Simulation summary

compound, symmetry, functional, result
intermetallic Ca3Sc2Bi4, "C2/m, No. 12", r2SCAN+rVV10, mean Bader charge (Ca) 1.38 e; mean Bader charge (Sc) 1.46 e; mean Bader charge (Bi) -1.77 e
Y2Mg3Rh2, C2/m, r²SCAN, mean Bader charge (Y) 1.55 e; mean Bader charge (Mg) 1.07 e; mean Bader charge (Rh) -3.15 e
B2CCo2Pr, "I4/mmm, No. 139", r²SCAN, mean Bader charge (Pr) 1.70 e; mean Bader charge (Co) 0.01 e; mean Bader charge (B) 0.32 e; mean Bader charge (C) -2.35 e
C8H10MnN4O6, "P2_1/c, No. 14", r2SCAN+rVV10, mean Bader charge (Mn) 1.57 e; mean Bader charge (C) 0.66 e; mean Bader charge (O) -1.29 e; mean Bader charge (N) -0.81 e; mean Bader charge (H) 0.42 e
strontium zirconium fluoride SrZr2F11, "Ibam, No. 72", r²SCAN, mean Bader charge (Sr) 1.77 e; mean Bader charge (Zr) 2.91 e; mean Bader charge (F) -0.69 e
Hf4GaPN2, P-6m2, r²SCAN, mean Bader charge (Hf) 1.70 e; mean Bader charge (Ga) -1.16 e; mean Bader charge (P) -1.65 e; mean Bader charge (N) -2.00 e
Fe7MnO32P8, "Pm, No. 6", r2SCAN+U, mean Bader charge (Mn) 1.94 e; mean Bader charge (Fe) 2.03 e; mean Bader charge (P) 3.88 e; mean Bader charge (O) -1.47 e
Ca3NiGa3Ge2, P-62m, r²SCAN, mean Bader charge (Ca) 1.33 e; mean Bader charge (Ni) -0.73 e; mean Bader charge (Ga) -0.21 e; mean Bader charge (Ge) -1.32 e